First-principles data

Compound, System, Theory, Remark, Effective coordination number (ECN) of germanium, Largest Ge displacement magnitude u_max from ideal positions [Å], Largest O displacement magnitude u_max from ideal positions [Å]
rutile TiO₂/GeO₂ (101) superlattice, "2 cation layers alternating with 2, no applied stress, P21/c space group", r2SCAN+rVV10, not checked against measurements, 6, 0.04, 0.09